transition-state theory on rev-vdW-DF2//r²SCAN+rVV10 gives the reaction OH* + iPrOH → OiPr* + H2O (iPrOH = isopropanol) on amorphous SiO2 with 4.1 OH/nm² (1.45 nm² surface unit cell, gas-phase pressure of 10 Pa) (remark: this method missed its lab check on sticking probabilities; one patch of a glass that a learned potential made; the slab has a lower form) an Arrhenius activation energy of the surface reaction starting from the adsorbed state at 250 °C of 1.29 eV, a log10 k_fwd (k_fwd in s⁻¹, adsorbed reactant) at 250 °C of -0.9, a log10 of the backward rate constant (s⁻¹) at 250 °C of 5.9 and a log10 of the reactive sticking coefficient at 250 °C of -9.0.
transition-state theory on optB88-vdW//r²SCAN+rVV10 predicts that the reaction Mo(PhEt)2 → C16H19Mo* + H* (by C-H scission; Mo(PhEt)2 = bis(ethylbenzene)molybdenum) at a full inhibitor layer of bis(dimethylamino)dimethylsilane (bound by SiMe2(NMe2)2 → SiC6H17N2* + ½ H2; 2.0 per nm²), less one molecule per cell, on pristine Mo(110) (1.54 nm² surface unit cell, gas-phase pressure of 10 Pa) (remark: not checked against measurements; a spectator ligand has slipped on or left its metal; with estimated vibrations) has an Arrhenius activation energy of the surface reaction starting from the adsorbed state at 250 °C of 0.07 eV, a log10 k_fwd (k_fwd in s⁻¹, adsorbed reactant) at 250 °C of 12.4 and a log10 of the backward rate constant (s⁻¹) at 250 °C of 9.0.
transition-state theory on r²SCAN+rVV10 gives the reaction Ru(EtCp)2 → C14H17Ru* + H* (by C-H scission; Ru(EtCp)2 = bis(ethylcyclopentadienyl)ruthenium) at a full inhibitor layer of pyridine (bound by pyridine → C5H4N* + ½ H2; 4.7 per nm²), less one molecule per cell, on bare Cu(111) (1.48 nm² cell, gas at 10 Pa) (remark: not checked against measurements; an unconfirmed saddle; with estimated vibrations) an Arrhenius activation energy of the surface reaction starting from the adsorbed state at 250 °C of 1.82 eV, a log10(A / s⁻¹) for the reaction from the adsorbed state at 250 °C of 13.9, a log10 k_fwd (k_fwd in s⁻¹, adsorbed reactant) at 250 °C of -3.7, a log10 of the backward rate constant (s⁻¹) at 250 °C of 7.5 and a log10 of the reactive sticking coefficient at 250 °C of -14.4.
transition-state theory on optB88-vdW//r²SCAN+rVV10 predicts that the reaction CH3O3S* + H2 → MeSO3H + H* at a full inhibitor layer of methanesulfonic acid (bound by MeSO3H → CH3SO3* + ½ H2; 5.7 per nm²) on bare Ru(0001) (1.57 nm² cell, gas at 10 Pa) (remark: r2SCAN+rVV10 missed its lab check on layers' densities and losses; a higher saddle may lie on the way; the reference surface relaxed to a lower form) has an Arrhenius activation energy of the surface reaction starting from the adsorbed state at 250 °C of 1.36 eV, a log10 k_fwd (k_fwd in s⁻¹, adsorbed reactant) at 250 °C of -0.2, a log10 of the backward rate constant (s⁻¹) at 250 °C of 12.5 and a log10 of the reactive sticking coefficient at 250 °C of -14.6.
transition-state theory on rev-vdW-DF2//r²SCAN+rVV10 gives the reaction O-H* + HfCl4 → O-HfCl3* + HCl at a full inhibitor layer of bis(dimethylamino)dimethylsilane (bound by SiMe2(NMe2)2 + H* → SiC4H12N* + C2H7N; 2.0 per nm²), less one molecule per cell, on (0001) surface of β-Si3N4 with 6.0 OH and 6.0 NH groups per square nanometre (1.50 nm² surface unit cell, gas-phase pressure of 10 Pa) (remark: not checked against measurements; from a constrained structure, not a true saddle; the slab has a lower form; with estimated vibrations) an Arrhenius activation energy of the surface reaction starting from the adsorbed state at 250 °C of 1.42 eV, a log10 k_fwd (k_fwd in s⁻¹, adsorbed reactant) at 250 °C of -0.6 and a log10 of the reactive sticking coefficient at 250 °C of -4.9.
transition-state theory on optB88-vdW//r²SCAN+rVV10 gives the reaction AlMe2(OiPr) → AlMe(OiPr)* + Me* (AlMe2(OiPr) = isopropoxodimethylaluminium) at a full inhibitor layer of (dimethylamino)trimethylsilane (bound by SiMe3(NMe2) → SiC5H14N* + ½ H2; 2.0 per nm²) on bare W(110) (1.48 nm² cell, gas at 10 Pa) (remark: not checked against measurements; from a constrained structure, not a true saddle; the top may be a constrained point on the way into the layer; with estimated vibrations) an Arrhenius activation energy of the surface reaction starting from the adsorbed state at 250 °C of 0.72 eV, a log10 k_fwd (k_fwd in s⁻¹, adsorbed reactant) at 250 °C of 5.2, a log10 of the backward rate constant (s⁻¹) at 250 °C of 1.5 and a log10 of the forward rate per site in s⁻¹ at 250 °C, ignoring the reverse reaction of -2.6.
transition-state theory on HSE06-D3(BJ)//r²SCAN+rVV10 gives the reaction O-H* + SiH3Cl → O-SiH3* + HCl on amorphous Al2O3 with 7.2 OH/nm² (1.11 nm² surface unit cell, gas-phase pressure of 10 Pa) (remark: r2SCAN+rVV10 missed its lab check on sticking probabilities; a higher saddle may lie on the way; includes a surface proton's move; one patch of a glass that a learned potential made; other bonds change too; the saddle may be that of another motion; the slab has a lower form) an Arrhenius activation energy of the surface reaction starting from the adsorbed state at 250 °C of 0.71 eV and a log10 k_fwd (k_fwd in s⁻¹, adsorbed reactant) at 250 °C of 5.6.
transition-state theory on optB88-vdW//r²SCAN+rVV10 predicts that the reaction Mo(NtBu)2(NMe2)2 → Mo(NtBu)2(NMe2)* + NMe2* (Mo(NtBu)2(NMe2)2 = bis(tert-butylimido)bis(dimethylamido)molybdenum) at a full inhibitor layer of aniline (bound by aniline → C6H6N* + ½ H2; 4.5 per nm²) on bare TiN(100) (1.78 nm² cell, gas at 10 Pa) (remark: not checked against measurements; from a constrained structure, not a true saddle; its electronic state is in doubt; with estimated vibrations) has an Arrhenius activation energy of the surface reaction starting from the adsorbed state at 250 °C of 5.44 eV and a log10 k_fwd (k_fwd in s⁻¹, adsorbed reactant) at 250 °C of -43.8.
transition-state theory on ωB97M-V//r²SCAN+rVV10 predicts that the reaction OH* + MeSH → SMe* + H2O (MeSH = methanethiol) on amorphous HfO2 with 6.7 OH per nm² (1.19 nm² cell, gas at 10 Pa) (remark: r2SCAN+rVV10 missed its lab check on sticking probabilities; an unconfirmed saddle; one patch of a glass that a learned potential made; the saddle may be that of another motion; with estimated vibrations) has an Arrhenius activation energy of the surface reaction starting from the adsorbed state at 250 °C of 0.56 eV, a log10 k_fwd (k_fwd in s⁻¹, adsorbed reactant) at 250 °C of 8.1 and a log10 of the reactive sticking coefficient at 250 °C of -2.5.